Simulation summary

Formula & Space group & Functional & Remark & Energy of mixing from SrRu2O6 and SrFe2O6 in the P-31m structure [meV/atom] \\
\hline
RuFeSrO$_{6}$ & P312 & DFT-HSE06 & doubtful: it includes the strain energy of another functional's geometry & -108.1 \\